Task: estimate the HSE result for a sheet of BiSbTeSe2 (remark: doubtful).
Answer: electron affinity 5.0 eV

Q: What does DFT-LDA give for a sheet of InS (R3m) (2 layers)?
A: The electron affinity is 5.0 eV.

Q: What does GGA-PBE give for the (010) surface of CaF2 (Pnma) (5.3 Å film)?
A: The electron affinity is 1.6 eV.

Q: What does GGA-PBE give for the (110) surface of ScInN2 (P4/mmm) (9.1 Å film)?
A: The electron affinity is 3.6 eV.